DFT results

compound  case  method  remark  R(H-H) in the transition-state geometry, new bond [Å]  R(Si-H) in the transition-state geometry, bond broken [Å]  R(Sn-H) in the transition-state geometry, bond broken [Å]  lower-bound estimate of the transition structure's imaginary frequency [cm^-1]
otherwise clean Si(001)-2×1  reaction H* + H* → H2(g) (recombinative desorption) at the two atoms of one dimer (Si-H and Sn-H), 2.36 nm² cell  r2SCAN+rVV10  the surface rearranged as it relaxed  1.07  1.62  2.40  948